DFT results

* InGaS2 (P-6m2), +3% uniaxial strain along [0001]: PBE+D3(BJ) mean atomic volume 24 Å3/atom